DFT results

CH$_3$CH$_2$OH* dissociation to CH$_3$CHOH* + H* on F/Mo(110) with 10.7 F atoms/nm², slab cell with a surface area of 1.12 nm²; r2SCAN+rVV10//rev-vdW-DF2 (remark: the same calculation in rev-vdW-DF2 missed its lab check on clean surfaces' barriers; the layer has a lower arrangement that the search missed; the barrier may be too high, as the path starts above the reactants' lowest state; the layer rearranges into a higher form than its reference, and a lower one may exist; any barrier to entering the layer is left out); energy of the transition state relative to the gas-phase reactant: -0.15 eV
reaction Ru(PhEt)(chd)* → Ru(PhEt)* + chd* on Ru(0001) precovered with 1.3 PhEt per nm², 1.59 nm² cell, PhEt: ethylbenzene, chd: 1,3-cyclohexadiene; rev-vdW-DF2 (remark: this method missed its lab check on clean surfaces' barriers; the path may rise further; any barrier to entering the layer is left out; only an estimate, as no saddle converged); energy of the transition state relative to the gas-phase reactant: -0.39 eV